Simulation summary

Mo4 S5 Te3 [No. 6], +2% uniaxial strain along [010]; HSE06@PBE; theoretical bandgap energy: 0.66 eV